Calculated properties

At the r²SCAN+rVV10 level, triclinic Cl1 Gd1 I8 O23 Sn1 [P1, triclinic] shows a bulk modulus B of 39 GPa. At the DFT-r2SCAN level, AlTi3N2 MAX phase shows a bulk modulus B of 194 GPa. At the DFT-r2SCAN level, triclinic Cd1 Ge3 O7 [P-1, triclinic] shows a bulk modulus B of 110 GPa. According to DFT-r2SCAN, orthorhombic Ag3 B5 O9 [P212121, orthorhombic] has a bulk modulus B of 81 GPa. In the lab, PbO2 (P42/mnm) shows a bulk modulus of 170 GPa. At the DFT-r2SCAN level, PbO2 [I4/m] shows a bulk modulus B of 74 GPa. According to r²SCAN+U, TiGeO4 [Pmma] has a bulk modulus B of 199 GPa. At the DFT-r2SCAN level, tetragonal Mo4 Ta1 [I4/mmm, tetragonal] shows a bulk modulus B of 261 GPa. According to DFT-r2SCAN, triclinic O10 Si3 Sr1 Y2 [P-1, triclinic] has a bulk modulus B of 98 GPa. According to DFT-r2SCAN, tetragonal Au2 Ca5 Sb1 [I4/mcm, tetragonal] has a bulk modulus B of 39 GPa. At the DFT-r2SCAN level, orthorhombic Ga1 Sc2 Te1 [Cmcm, orthorhombic] shows a bulk modulus B of 67 GPa. At the DFT-r2SCAN level, Nb12N13 [I-4m2] shows a bulk modulus B of 328 GPa. According to DFT-r2SCAN, tetragonal Ca1 Cu2 S4 Si1 [I-42m, tetragonal] has a bulk modulus B of 67 GPa.